## 4H-SiC [P6_3mc], Ni atom occupying a C lattice site (Ni_C), 4H polytype, quasi-cubic (k) C site, neutral, 1e20 defects/cm³
HSE06 (partly with r²SCAN force constants) + T-matrix and Boltzmann transport results
remark: the same calculation in r2SCAN missed its lab check; from a small supercell, whose images affect the defect strongly
mean phonon-defect scattering rate from the mass change alone (2 THz): 0.22 ns⁻¹
mean phonon-defect scattering rate from the mass change alone (3 THz): 1.3 ns⁻¹
mean phonon-defect scattering rate from the mass change alone (4 THz): 5.6 ns⁻¹
mean phonon-defect scattering rate from the mass change alone (6 THz): 76 ns⁻¹
mean phonon-defect scattering rate from the mass change alone (8 THz): 120 ns⁻¹
mean phonon-defect scattering rate from the mass change alone (12 THz): 52 ns⁻¹

## stack of amorphous Al2O3 between TiN(001) electrodes with 5.2 extra O atoms/nm², interface 2
PBEsol results
remark: one small model of the interface; the same calculation in HSE06 failed its lab check on electron barriers
hole barrier from the Fermi level to the oxide's VBM: 2.11 eV

## clean (110) surface of molybdenum, reaction MoOCl4 → MoOCl4* (between the inhibitors) at a full inhibitor layer of butanal (bound by butanal → C4H7O* + ½ H2; 5.9 per nm²), less one molecule per cell,, 1.54 nm² cell, gas at 10 Pa
transition-state theory on optB88-vdW//r²SCAN+rVV10 results
remark: not checked against measurements; from a constrained structure, not a true saddle; the adsorbed precursor is ionized, so this holds only at about one per cell; the top may be a constrained point on the way into the layer; with estimated vibrations
Arrhenius activation energy of the reaction from the adsorbed state (400 °C): 0.78 eV
log10 of the rate constant of the reaction from the adsorbed state in s⁻¹ (400 °C): 6.8
log10 of the forward rate per site in s⁻¹, ignoring the reverse reaction (400 °C): 4.1

## Si3Ge (space group P-4m2) in which Bi replaces 0.694% of the Si atoms (2.5×10²⁰ cm⁻³), ordered alloy, periodic array of neutral dopants, site beside 2 Si and 2 Ge, at the undoped r2SCAN lattice, site symmetry mm2, no spin-orbit coupling
LAK on r²SCAN geometries results
remark: not checked against measurements
calculated band gap of the undoped host: 0.929 eV

## amorphous InGaZnO4 with a low mass density of 5.53 g cm⁻³, Zn atom (bonded to 4 O at 1.90 to 2.10 Å), defect-free, quenched sample 8
HSE06 on r²SCAN geometries results
remark: such values missed their lab check; a learned potential made the glass
quadrupole coupling C_Q of ⁶⁷Zn: 25.4 MHz

## trigonal LiNbO3, Mg atom occupying a Li lattice site (Mg_Li)
HSE06 results
remark: a further charge may be stable; this method missed its lab check
highest stable charge: 1 e
lowest stable charge: 0.00 e

## H-containing amorphous SiBCN (8 at.% H, simulated as Si28B24N54C8H10), reaction B-N + H2O → B-OH + H-N of one molecule with one B-N bond, at one 1.49 Å bond picked as typical, with the attacked B bonded to 2 N and 1 C, and the leaving N to 1 B and 2 Si at angles of 104° and 129° to the bond, in the product
r²SCAN+rVV10 results
remark: the glass is a bond-switching model
Bader charge of the attacked B: 2.23 e
Bader charge of the leaving N: -2.01 e
Bader charge of the molecule's O: -1.41 e
Bader charge of the transferred H: 0.42 e

## the gas-phase dissociative ionization e⁻ + 1-C6H12 → CH3CH2CHCH2CHCH2⁺ + H + 2 e⁻, parent molecule: 1-hexene
B2GP-PLYP-D3(BJ)//ωB97X-D3(BJ) results
remark: this method's mean absolute error is over its lab check's limit
thermochemical threshold energy at 0 K: 10.78 eV

## the gas-phase reaction ScCl3(OMe2) → ScCl3 + Me2O
ωB97M(2)//PBE0-D3(BJ) results
remark: not checked against measurements
bond dissociation enthalpy at 298 K: 149.9 kJ/mol

## RuAl [Pm-3m], under a constant hydrostatic pressure of 8 GPa, in tension along [111], other stresses relaxed, stress and strain counted from the hydrostatic state
r2SCAN results
remark: run without spin, though a magnetic state lies lower at the highest stress; past the first instability in r2SCAN
true tensile stress (at 30% tensile strain): 27.9 GPa

## the aqueous equilibrium [WO2Cl(OH)(H2O)2] ⇌ [WO2Cl(OH)2(H2O)]⁻ + H⁺
ωB97M-V/SMD//B3LYP-D4 with no outer waters and a literature proton hydration energy results
remark: this method missed its lab check; the method's mean absolute error on like measurements is 4.1 log units
pKa at 25 °C: -2.0
standard Gibbs energy of reaction at 25 °C: -11.5 kJ/mol

## SiO2 on the {0001} faces of 4H-SiC, O atom (bonded to 2 Si at 1.58 to 1.75 Å with an angle of 155°; 2.3 Å from the defect's centre; 1.6 Å into the amorphous SiO2 from the interface at the C face (000-1) of 4H-SiC) at interstitial H (charge -1; 1.7 Å into the amorphous SiO2 from the interface at the C face (000-1) of 4H-SiC) in a stack
r²SCAN ΔSCF on HSE06 geometries results
remark: atoms' shifts narrowly missed their lab check; one small model of the interface; atoms move off their sites
core-level O 1s binding-energy shift (relative to the mean line inside the amorphous SiO2 without the defect): -2.17 eV

## amorphous In-Zn oxide (In:Zn = 1:2), Zn atom (with a share of the trapped electrons; neighbours O at 1.93, 1.98 and 2.01 Å; nearest metal In at 2.77 Å; 2.1 Å from the defect) at an O vacancy (charge 0; the missing O was bonded to 3 In and 1 Zn; nearest metals In at 1.2 Å, Zn at 2.1 Å, In at 2.3 Å, In at 3.1 Å and In at 3.2 Å)
r2SCAN results
remark: a learned potential made the glass; the structure isn't a minimum in HSE06
gain of s electrons in the atom's sphere (relative to the same atom without the defect): 0.04

## amorphous indium gallium oxide with an atomic In:Ga ratio of 1:5, O atom (bonded to 3 Ga; 2.87 Å from the defect) at an O vacancy (charge 0; the missing O was bonded to 4 Ga; nearest metals Ga at 1.3 Å, Ga at 1.6 Å, Ga at 2.3 Å, Ga at 2.3 Å and Ga at 3.4 Å)
r2SCAN results
remark: such values missed their lab check; a learned potential made the glass
quadrupole coupling C_Q of ¹⁷O: 4.88 MHz
field-gradient asymmetry η: 0.38

## gas-phase reaction Ru(allyl)2(cod) + NH3 → Ru(allyl)(NH2)(cod) + propene, cod: 1,5-cyclooctadiene
ωB97M-V//PBE0-D3(BJ) results
remark: not checked against measurements; the barrier from the reactants' complex may be much higher
activation enthalpy at 298 K (one step, from separated reactants): 154.0 kJ/mol
Gibbs energy of activation at 298 K and 1 bar (one step, from separated reactants): 194 kJ/mol
Gibbs energy of activation at 500 K and 1 bar (one step, from separated reactants): 223 kJ/mol
Gibbs energy of activation at 700 K and 1 bar (one step, from separated reactants): 251 kJ/mol

## the gas-phase reaction SnH3Et → SnH2 + C2H6
ωB97M-V//PBE0-D3(BJ) results
remark: not checked against measurements
reaction enthalpy at 298 K: 51.6 kJ/mol
Gibbs energy of reaction at 298 K and 1 bar: 12 kJ/mol
Gibbs energy of reaction at 500 K and 1 bar: -15 kJ/mol
Gibbs energy of reaction at 700 K and 1 bar: -41 kJ/mol

## F/NH-terminated amorphous Si3N4 (4.3 F nm⁻², 4.3 NH nm⁻²), reaction F* + BuSH → SBu* + HF (BuSH = butanethiol), 1.16 nm² cell, gas at 10 Pa
transition-state theory on HSE06-D3(BJ)//r²SCAN+rVV10 results
remark: not checked against measurements; its edge-sharing tetrahedra may be unusually reactive; one patch of a glass that a learned potential made; the slab has a lower form
Arrhenius activation energy of desorption of the gaseous product (250 °C): 0.31 eV
log10 of the rate constant of desorption of the gaseous product in s⁻¹ (250 °C): 12.0

## reaction MoClBr(g) → MoCl(g) + Br(g)
PBE0-D3(BJ)//ωB97X-D3(BJ) results
remark: not checked against measurements
bond dissociation energy at 0 K: 3.32 eV

## gas-phase ligand exchange between MoCl5 and SiH2Cl2 to form MoHCl4 and SiHCl3
ωB97X-D3(BJ) results
Mo-H distance (new bond in the first product): 1.64 Å
Mo-H Mayer bond order (new bond in the first product): 0.92
Hirshfeld charge on the Mo in the first product: 0.61 e
Si-Cl distance (new bond in the second product): 2.03 Å
Si-Cl Mayer bond order (new bond in the second product): 1.22
Hirshfeld charge on the Si in the second product: 0.35 e

## zinc blende Ge0.5Si0.5, O atom occupying a Ge lattice site (O_Ge), ordered model, neutral, O relaxed off the site, like an interstitial beside a vacancy, 1e20 defects/cm³
r²SCAN + T-matrix and Boltzmann transport results
remark: this method missed its lab check; the real, disordered material conducts heat much less well
mean phonon-defect scattering rate from the force-constant change alone (0.5 THz): 0.073 ns⁻¹
mean phonon-defect scattering rate from the force-constant change alone (1 THz): 1.6 ns⁻¹
mean phonon-defect scattering rate from the force-constant change alone (1.5 THz): 17 ns⁻¹
mean phonon-defect scattering rate from the force-constant change alone (2 THz): 150 ns⁻¹
mean phonon-defect scattering rate from the force-constant change alone (3 THz): 89 ns⁻¹
mean phonon-defect scattering rate from the force-constant change alone (4 THz): 120 ns⁻¹

## CH-covered Pt(111), 1.29 nm² cell
rev-vdW-DF2 results
remark: the surface itself rearranges
mean formation energy per adsorbate (9.3 per nm², against CH4(g) and H2(g)): 1.21 eV
mean formation energy per adsorbate (11.7 per nm², against CH4(g) and H2(g)): 1.36 eV
mean formation energy per adsorbate (12.4 per nm², against CH4(g) and H2(g)): 1.41 eV

## amorphous In-Ga-Zn oxide (In:Ga:Zn = 1:3:2), Zn atom (bonded to 5 O; to 4 O without the defect; 3.87 Å from the defect) at interstitial H (charge -1; as a hydroxyl; nearest metals Ga at 2.3 Å, Zn at 2.5 Å, Ga at 2.8 Å, Zn at 2.8 Å and Ga at 2.9 Å)
r2SCAN results
remark: such values missed their lab check; a learned potential made the glass; metals trap two of the electrons, and in HSE06 such forms are almost never as stable as charge +1
quadrupole coupling C_Q of ⁶⁷Zn: 9.5 MHz
field-gradient asymmetry η: 0.74

## adsorbed CH4 on the distorted bare c-TaN(100) surface, coverage 0.65 per nm², intact
r²SCAN+rVV10 results
remark: the thin slab distorts; the surface is metastable, as it has a lower form
net Bader charge on the adsorbate: -0.02 e
work function change on adsorption: -0.16 eV

## gas-phase reaction Sn(OMe)4 + H2O → Sn(OH)(OMe)3 + MeOH
ωB97M-V//PBE0-D3(BJ) results
remark: not checked against measurements
reaction enthalpy at 298 K: -2.1 kJ/mol
Gibbs energy of reaction at 298 K and 1 bar: -10 kJ/mol
Gibbs energy of reaction at 500 K and 1 bar: -17 kJ/mol
Gibbs energy of reaction at 700 K and 1 bar: -25 kJ/mol